aqueous Ti-O scission with H2SO4 as the etching species (Ti(OH)3-OTi(OH)3 cluster for TiO2), 3 further explicit waters, etchant at 1 mol/L, its parts already together, a path on which the metal first binds the new group; r2SCAN-D4/SMD//B3LYP-D4 (remark: this method missed its lab check; in ωB97M-V/SMD it lies below a neighboring minimum, so is no barrier from that side; includes the metal's uptake of water; the metal may hold too few waters; forms with a further bridge, which can be much lower, were left out); Gibbs energy of the Ti–O cleavage transition state (TS2) at 25 °C measured from the reactants at infinite separation: -6.0 kJ/mol
reaction Si(OH)3-OHf(OH)3 + OH⁻ (aqueous Si–O cleavage, Hf silicate cluster model), 3 further explicit waters, etchant at 1 mol/L, associative path; ωB97M-V/SMD//B3LYP-D4 (remark: this method missed its lab check; in ωB97M-V/SMD it lies below a neighboring minimum, so is no barrier from that side; includes the metal's uptake of water; the metal may hold too few waters; forms with a further bridge, which can be much lower, were left out); relative Gibbs energy of TS2 (hydrogen transfer, 25 °C, separated reactants as zero): -20.7 kJ/mol
the aqueous cleavage of the Ge-O bond of GeF3-OGe(OH)3 (a cluster model of GeO2) by H2O2 (keeping its O-O bond), 3 further explicit waters, etchant at 1 mol/L, associative path; r2SCAN-D4/SMD//B3LYP-D4 (remark: this method missed its lab check; in ωB97M-V/SMD it lies below a neighboring minimum, so is no barrier from that side); relative Gibbs energy of TS2 (hydrogen transfer, 25 °C, separated reactants as zero): -24.1 kJ/mol; G(TS4) − G(separated reactants) for H transfer at 25 °C: -37.2 kJ/mol; free energy ΔG at 25 °C of transition state 5 (transfer of hydrogen) relative to the free reactants: -38.1 kJ/mol
the aqueous cleavage of the Si-Si bond of Si(SiH3)F2-SiH3 (a cluster model of silicon) by F⁻, 3 further explicit waters, etchant at 1 mol/L, associative path; DLPNO-CCSD(T)/CBS//B3LYP-D4 plus ωB97M-V/SMD solvation (remark: this method missed its lab check; no saddle was found, so a constrained structure stands in for it); G(TS2) − G(separated reactants) for the Si–Si bond-breaking step at 25 °C: 52.8 kJ/mol
neutral B–O bond hydrolysis in B(OH)2–OB(OH)2 (B2O3 cluster model) in water, 3 further explicit waters, in pure water, associative path; LC-ωPBE-D3(BJ)/SMD//B3LYP-D4 (remark: this method missed its lab check; in ωB97M-V/SMD it lies below a neighboring minimum, so is no barrier from that side); relative Gibbs energy of TS2 (hydrogen transfer, 25 °C, separated reactants as zero): 34.0 kJ/mol; relative Gibbs energy of the third transition state (hydrogen transfer, 25 °C, separated reactants = 0): 42.5 kJ/mol
cleavage of the Mo–O bond by the oxygen atom of NH2OH in a MoO2(OH)-OMoO2OH cluster representing MoO3 in water, 3 further explicit waters, etchant at 1 mol/L, a path on which the metal first binds the new group; PBE0-D3(BJ)/SMD//B3LYP-D4 (remark: this method missed its lab check; in ωB97M-V/SMD it lies below a neighboring minimum, so is no barrier from that side; includes the metal's uptake of water; the metal may hold too few waters; forms with a further bridge, which can be much lower, were left out); ΔG‡ of the second TS (Mo–O scission with H transfer, 25 °C) measured from the separated reactants: 4.3 kJ/mol
Si nitride Si-N bond cleavage by H2F3⁻ (Si(NHSiH3)2(OH)-NHSiH3 cluster, aqueous phase), 3 further explicit waters, etchant at 1 mol/L, associative path; LC-ωPBE-D3(BJ)/SMD//B3LYP-D4 (remark: this method missed its lab check; in ωB97M-V/SMD it lies below a neighboring minimum, so is no barrier from that side); Gibbs energy of the Si–N cleavage transition state (TS2) at 25 °C measured from the reactants at infinite separation: 14.5 kJ/mol
aqueous cleavage of the Ge-O bond of GeH3-OH by H2O2 (keeping its O-O bond), 3 further explicit waters, etchant at 1 mol/L, associative path; r2SCAN-D4/SMD//B3LYP-D4 (remark: this method missed its lab check; no saddle was found, so a constrained structure stands in for it); Gibbs energy of the Ge–O cleavage transition state (TS2) at 25 °C measured from the reactants at infinite separation: 29.8 kJ/mol
the aqueous cleavage of the B-O bond of B(OH)F-OSi(OH)3 (a cluster model of borosilicate glass) by water, 3 further explicit waters, in pure water, associative path; LC-ωPBE-D3(BJ)/SMD//B3LYP-D4 (remark: this method missed its lab check; in ωB97M-V/SMD it lies below a neighboring minimum, so is no barrier from that side); relative Gibbs energy of TS2 (hydrogen transfer, 25 °C, separated reactants as zero): 0.9 kJ/mol; relative Gibbs energy of the third transition state (hydrogen transfer, 25 °C, separated reactants = 0): 14.0 kJ/mol
Si-Br cleavage by HF(aq) in SiH3-Br, 3 further explicit waters, etchant at 1 mol/L, associative path; r2SCAN-D4/SMD//B3LYP-D4 (remark: this method missed its lab check; no saddle was found, so a constrained structure stands in for it); Gibbs energy of the Si–Br cleavage transition state (TS2) at 25 °C measured from the reactants at infinite separation: 18.4 kJ/mol
the aqueous cleavage of the Si-Ge bond of SiH3-GeH3 (a cluster model of SiGe) by F⁻, 3 further explicit waters, etchant at 1 mol/L, associative path; ωB97M-V/SMD//B3LYP-D4 (remark: this method missed its lab check; no saddle was found, so a constrained structure stands in for it; in ωB97M-V/SMD it lies below a neighboring minimum, so is no barrier from that side); Gibbs energy of the Si–Ge cleavage transition state (TS2) at 25 °C measured from the reactants at infinite separation: 57.4 kJ/mol
Si(OH)3-OAs(OH)2 + H3PO4 reaction (aqueous, Si-O cleavage, As-doped oxide cluster model), 3 further explicit waters, etchant at 1 mol/L, associative path; ωB97M-V/C-PCM//B3LYP-D4 (remark: this method missed its lab check; in ωB97M-V/SMD it lies below a neighboring minimum, so is no barrier from that side); relative Gibbs energy of TS2 (hydrogen transfer, 25 °C, separated reactants as zero): 47.9 kJ/mol
In–O bond cleavage in In(OH)F(H2O)-OIn(OH)2(H2O) (a cluster model of In2O3) by HF2⁻ in aqueous solution, 3 further explicit waters, etchant at 1 mol/L, a path on which the metal first binds the new group; ωB97M-V/SMD//B3LYP-D4 (remark: this method missed its lab check; in ωB97M-V/SMD it lies below a neighboring minimum, so is no barrier from that side; includes the metal's uptake of water; the metal may hold too few waters; forms with a further bridge, which can be much lower, were left out); Gibbs energy of the In–O cleavage transition state (TS2) at 25 °C measured from the reactants at infinite separation: -46.3 kJ/mol
the aqueous cleavage of the Si-Br bond of SiH2(SiH3)-Br (a cluster model of silicon after a halogen's etch) by water, 3 further explicit waters, in pure water, associative path; DLPNO-CCSD(T)/CBS//B3LYP-D4 plus ωB97M-V/SMD solvation (remark: this method missed its lab check; in ωB97M-V/SMD it lies below a neighboring minimum, so is no barrier from that side); ΔG‡ of the second TS (Si–Br scission with H transfer, 25 °C) measured from the separated reactants: 23.0 kJ/mol
the aqueous cleavage of the Si-Sn bond of SiF3-SnH3 (a cluster model of SiGeSn) by water, 3 further explicit waters, in pure water, associative path; r2SCAN-D4/SMD//B3LYP-D4 (remark: this method missed its lab check; in ωB97M-V/SMD it lies below a neighboring minimum, so is no barrier from that side); relative Gibbs energy of TS2 (hydrogen transfer, 25 °C, separated reactants as zero): 2.7 kJ/mol
aqueous Si-Sn scission with HF as the etching species (SiH3-SnH3 cluster for SiGeSn), 3 further explicit waters, etchant at 1 mol/L, associative path; PBE0-D3(BJ)/SMD//B3LYP-D4 (remark: this method missed its lab check; no saddle was found, so a constrained structure stands in for it); Gibbs energy of the Si–Sn cleavage transition state (TS2) at 25 °C measured from the reactants at infinite separation: 87.4 kJ/mol
SiON wet-etch step in which H3PO4 cleaves the Si-O bond of the model cluster Si(NH2)3-OSiH3 in water, 3 further explicit waters, etchant at 1 mol/L, associative path; PBE0-D3(BJ)/SMD//B3LYP-D4 (remark: this method missed its lab check; in ωB97M-V/SMD it lies below a neighboring minimum, so is no barrier from that side); ΔG(TS2, 2 H transfers) vs. separated reactants at 25 °C: 1.0 kJ/mol
cleavage of the Si–N bond of Si(NH2)2-NH in cyclic Si(NH2)2NH(SiH2NH)2, a cluster model for silicon nitride, by aqueous HF2⁻, 3 further explicit waters, etchant at 1 mol/L, associative path; ωB97M-V/SMD//B3LYP-D4 (remark: this method missed its lab check; in ωB97M-V/SMD it lies below a neighboring minimum, so is no barrier from that side); relative Gibbs energy of TS2 (hydrogen transfer, 25 °C, separated reactants as zero): 39.7 kJ/mol; relative Gibbs energy of the third transition state (hydrogen transfer, 25 °C, separated reactants = 0): 41.2 kJ/mol
the aqueous cleavage of the Si-O bond of Si(OSiH3)2(CH3)-OSiH3 (a cluster model of a low-k organosilicate) by water, 3 further explicit waters, in pure water, associative path; ωB97M-V/SMD//B3LYP-D4 (remark: this method missed its lab check; in ωB97M-V/SMD it lies below a neighboring minimum, so is no barrier from that side); relative Gibbs energy of TS2 (hydrogen transfer, 25 °C, separated reactants as zero): 105.2 kJ/mol
acidic Ga–P hydrolysis (cluster: Ga(OH)2(H2O)-PH2, model for: GaP, etchant: aq. H3O⁺), 3 further explicit waters, etchant at 1 mol/L, hydrolysis; ωB97M-V/SMD//B3LYP-D4 (remark: this method missed its lab check; in ωB97M-V/SMD it lies below a neighboring minimum, so is no barrier from that side; includes the metal's uptake of water; the metal may hold too few waters); Gibbs energy of the Ga–P cleavage transition state (TS2) at 25 °C measured from the reactants at infinite separation: -3.2 kJ/mol
the aqueous cleavage of the Si-N bond of Si(NH2)3-NHSiF3 (a cluster model of silicon nitride) by HF, 3 further explicit waters, etchant at 1 mol/L, associative path; ωB97M-V/SMD//B3LYP-D4 (remark: this method missed its lab check; in ωB97M-V/SMD it lies below a neighboring minimum, so is no barrier from that side); ΔG(TS2, 2 H transfers) vs. separated reactants at 25 °C: -14.7 kJ/mol
Ga–P bond cleavage in Ga(OH)2(H2O)-PH2 (a cluster model of GaP) by OH⁻ in aqueous solution, 3 further explicit waters, etchant at 1 mol/L, hydrolysis; r2SCAN-D4/SMD//B3LYP-D4 (remark: this method missed its lab check; in ωB97M-V/SMD it lies below a neighboring minimum, so is no barrier from that side; includes the metal's uptake of water; the metal may hold too few waters); relative Gibbs energy of TS2 (hydrogen transfer, 25 °C, separated reactants as zero): 1.6 kJ/mol
the aqueous cleavage of the Si-Ge bond of SiH2(OH)-Ge(SiH3)3 (a cluster model of SiGe) by HF, 3 further explicit waters, etchant at 1 mol/L, associative path; r2SCAN-D4/SMD//B3LYP-D4 (remark: this method missed its lab check; in ωB97M-V/SMD it lies below a neighboring minimum, so is no barrier from that side; the vibrations don't confirm a saddle); Gibbs energy of the Si–Ge cleavage transition state (TS2) at 25 °C measured from the reactants at infinite separation: 40.9 kJ/mol
aqueous cleavage of the Si-Si bond of SiF-Si across the dimer of a nine-atom cage cut from Si(100) and capped with H (a cluster model of silicon) by F⁻, 3 further explicit waters, etchant at 1 mol/L, associative path; ωB97M-V/SMD//B3LYP-D4 (remark: this method missed its lab check; no saddle was found, so a constrained structure stands in for it); G(TS2) − G(separated reactants) for the Si–Si bond-breaking step at 25 °C: 26.9 kJ/mol; ΔG(isolated reactants → TS3) at 25 °C with the Si-O bond forming in TS3: 28.6 kJ/mol
aqueous-phase H3O⁺-promoted hydrolysis of the Si–N linkage in a Si(OSiH3)(NH2)2-NHSiH3 cluster representing silicon oxynitride, 3 further explicit waters, etchant at 1 mol/L, associative path; LC-ωPBE-D3(BJ)/SMD//B3LYP-D4 (remark: this method missed its lab check; in ωB97M-V/SMD it lies below a neighboring minimum, so is no barrier from that side); relative Gibbs energy of TS2 (hydrogen transfer, 25 °C, separated reactants as zero): -7.1 kJ/mol; Gibbs energy ΔG of transition state 3 (involving 2 hydrogen transfers) at 25 °C referenced to the reactants at infinite separation: -6.9 kJ/mol
oxidation of the Si–H bond in SiHF2-H by HO2⁻ in water, 3 further explicit waters, etchant at 1 mol/L, multistep oxidation; r2SCAN-D4/SMD//B3LYP-D4 (remark: this method missed its lab check; in ωB97M-V/SMD it lies below a neighboring minimum, so is no barrier from that side); ΔG(TS2, 2 H transfers) vs. separated reactants at 25 °C: -9.2 kJ/mol
aqueous cleavage of the Si-N bond of Si(OH)3-NH2 (a cluster model of silicon nitride) by NH2OH (by its O), 3 further explicit waters, etchant at 1 mol/L, associative path; LC-ωPBE-D3(BJ)/SMD//B3LYP-D4 (remark: this method missed its lab check; in ωB97M-V/SMD it lies below a neighboring minimum, so is no barrier from that side); relative Gibbs energy of TS2 (hydrogen transfer, 25 °C, separated reactants as zero): 14.4 kJ/mol
Si–N bond rupture upon HF attack on the silicon nitride model compound Si(NH2)3-NHSi(NH2)3 in aqueous media, 3 further explicit waters, etchant at 1 mol/L, associative path; ωB97M-V/SMD//B3LYP-D4 (remark: this method missed its lab check; in ωB97M-V/SMD it lies below a neighboring minimum, so is no barrier from that side); relative Gibbs energy of TS2 (hydrogen transfer, 25 °C, separated reactants as zero): -8.8 kJ/mol
the aqueous cleavage of the Ge-O bond of Ge(OH)3-OGe(OH)3 (a cluster model of GeO2) by HF, 3 further explicit waters, etchant at 1 mol/L, associative path; r2SCAN-D4/SMD//B3LYP-D4 (remark: this method missed its lab check; in ωB97M-V/SMD it lies below a neighboring minimum, so is no barrier from that side); relative Gibbs energy of TS2 (hydrogen transfer, 25 °C, separated reactants as zero): -1.2 kJ/mol
Si-Si bond-breaking attack of OH⁻(aq) on the SiH2(OH)-SiH2SiH3 cluster model of silicon, 3 further explicit waters, etchant at 1 mol/L, associative path; DLPNO-CCSD(T)/CBS//B3LYP-D4 plus ωB97M-V/SMD solvation (remark: this method missed its lab check; in ωB97M-V/SMD it lies below a neighboring minimum, so is no barrier from that side); G(TS2) − G(separated reactants) for the Si–Si bond-breaking step at 25 °C: 15.8 kJ/mol
aqueous cleavage of the Si-O bond of Si(OH)2-O in the ring Si(OH)2O(Si(OH)2O)3 (a cluster model of SiO2) by water, 3 further explicit waters, in pure water, associative path; PBE0-D3(BJ)/SMD//B3LYP-D4 (remark: this method missed its lab check; in ωB97M-V/SMD it lies below a neighboring minimum, so is no barrier from that side); relative Gibbs energy of TS2 (hydrogen transfer, 25 °C, separated reactants as zero): 62.7 kJ/mol; ΔG(TS4) vs. separated reactants (Si–O cleavage, 25 °C): 61.7 kJ/mol
aqueous cleavage of the Si-Si bond of SiH3-SiH3 (a cluster model of silicon) by water, 3 further explicit waters, in pure water, direct path with no adduct; PBE0-D3(BJ)/SMD//B3LYP-D4 (remark: this method missed its lab check; in ωB97M-V/SMD it lies below a neighboring minimum, so is no barrier from that side); ΔG(TS2, 2 H transfers) vs. separated reactants at 25 °C: 101.7 kJ/mol